1. Sc5Nb2O12 [C2/m]: r²SCAN shortest Sc–neighbor distance in the first coordination shell 2.073 angstrom, first-shell Sc bond distance (max.) 2.378 angstrom
2. Sc2Te2Se [Cc]: HSE shortest Sc–neighbor distance in the first coordination shell 2.708 angstrom, first-shell Sc bond distance (max.) 3.044 angstrom